DFT-HSE06 run on Rb2Li3CuSeS2 (No. 12) finished: calculated VBM–CBM gap = 2.27 eV
HSE06+D3 run on boron monoselenide (BSe) (No. 12) finished: calculated VBM–CBM gap = 2.87 eV
DFT-r2SCAN run on GdHf3Ti7AsO24 (P1) finished: calculated VBM–CBM gap = 3.50 eV
HSE06+D3 run on (NO2)8(ClF6)(PF6)7 (No. 65) finished: calculated VBM–CBM gap = 3.67 eV